lithium bismuthate (LiBiO3) (#161)
functional: DFT-PBEsol
remark: without LO-TO splitting
highest optical phonon frequency at Γ: 613 cm⁻¹